1. Si0.5Ge0.5(100)-(2×1) with one H per dimer atom and 6.5 Cl per nm² substituted for H, recoil ejection of GeCl from the surface, outward momentum normal to the surface imparted to the entire GeCl moiety, attached via 3 Ge–Si bonds with its Ge lying 2.09 Å beneath the topmost atom, 1.22 nm² simulation cell, 0 K: DFT (r2SCAN) (remark: Bader's method divides the host's own bonds unreliably) Bader partial charge on the recoil germanium atom before it is kicked 0.21 e, average Bader charge on the bonded Si neighbours prior to recoil 0.48 e